First-principles data

formula, space group, system, theory, work function [eV]
SrZrPt2, P4/mmm, "(110) surface, 9.6 Å film", HISS, 3.03
BiCuYb, P6_3mc, "(10-10) facet, 7.9 Å film", r²SCAN, 3.95